First-principles data

Within r2SCAN+rVV10, Cs₂ReBr₅Cl [I4mm] is found to have a largest magnetic moment from the spin density integrated over an atomic sphere of 1.83 μ_B.

LaFeSi [P4/nmm] was studied in DFT-r2SCAN, where its largest magnetic moment from the spin density integrated over an atomic sphere equals 2.42 μ_B.

RbCeGeS₄ [P2₁/m] was studied in r2SCAN+rVV10, where its largest magnetic moment from the spin density integrated over an atomic sphere equals 0.99 μ_B.

Zr₂VSe₄ [C2/m] was studied in DFT-r2SCAN, where its largest magnetic moment from the spin density integrated over an atomic sphere equals 2.20 μ_B.

Within r2SCAN+rVV10, SrMnGaP [P4/nmm] is found to have a largest magnetic moment from the spin density integrated over an atomic sphere of 3.54 μ_B.

Within DFT-r2SCAN, V₂RuGa [Immm] is found to have a largest magnetic moment from the spin density integrated over an atomic sphere of 0.78 μ_B.

Within DFT-r2SCAN, VCrIr₂ [P4/mmm] is found to have a largest magnetic moment from the spin density integrated over an atomic sphere of 2.55 μ_B.

PtCrTaO₆ [P4₂nm] was studied in r2SCAN+U, where its largest magnetic moment from the spin density integrated over an atomic sphere equals 2.40 μ_B and its ΔE (lowest non-altermagnetic order minus lowest altermagnetic order) equals -2.8 meV per magnetic atom.

Ti9Fe2Ru18B8 [P4/mbm] was studied in DFT-r2SCAN, where its largest magnetic moment from the spin density integrated over an atomic sphere equals 3.14 μ_B.

Within r2SCAN+U, Ba₃ScNp₂O₉ [Cm] is found to have a largest magnetic moment from the spin density integrated over an atomic sphere of 2.53 μ_B.

Within DFT-r2SCAN, Pt2Cm2O7 [Fd-3m] is found to have a largest magnetic moment from the spin density integrated over an atomic sphere of 6.27 μ_B, an avg. spin splitting (VBM − 1 eV to VBM) of 0.061 eV, a mean spin splitting ⟨ΔEs⟩ of the empty bands (lowest 1 eV) of 0.031 eV and a ΔE (lowest non-altermagnetic order minus lowest altermagnetic order) of 0.0 meV per magnetic atom.

Within DFT-r2SCAN, La₂MnO₂Se₂ [P4̄m2] is found to have a largest magnetic moment from the spin density integrated over an atomic sphere of 4.21 μ_B.

KMn₃FeO₈ [Cm] was studied in r2SCAN+U, where its largest magnetic moment from the spin density integrated over an atomic sphere equals 3.92 μ_B.

Ti₅GaSn₂ [I4/mcm] was studied in DFT-r2SCAN, where its largest magnetic moment from the spin density integrated over an atomic sphere equals 0.55 μ_B and its ΔE (lowest non-altermagnetic order minus lowest altermagnetic order) equals -8.5 meV per magnetic atom.

CrMo₂Te₆ [C2/m] was studied in r2SCAN+rVV10, where its largest magnetic moment from the spin density integrated over an atomic sphere equals 2.95 μ_B.

Within DFT-r2SCAN, Ti₂Co₂Ir₂ZnIn [P4̄m2] is found to have a largest magnetic moment from the spin density integrated over an atomic sphere of 1.42 μ_B, an avg. spin splitting (VBM − 1 eV to VBM) of 0.067 eV, a mean spin splitting ⟨ΔEs⟩ of the empty bands (lowest 1 eV) of 0.11 eV, a highest degree of spin polarisation of an electric current of 6 % and a ΔE (lowest non-altermagnetic order minus lowest altermagnetic order) of 0.8 meV per magnetic atom.